Calculated properties

GFN1-xTB (tight binding) gives Ti2MoS5Se (P3m1) (remark: doubtful: it relaxed to a cell whose proportions differ from the given one's by over 8%; without LO-TO splitting) a top optical phonon of 335 cm⁻¹. PET-MAD-S 1.6 (machine-learned potential) gives LuIn2GaN4 (P3m1) (remark: without LO-TO splitting) a top optical phonon of 653 cm⁻¹.